Calculated properties

Compound & Symmetry & System & Functional & Cleavage energy [J/m2] \\
\hline
6R-TaS2 & R3m & sheet, 1 layer & PBE+D3(BJ) & 0.55 \\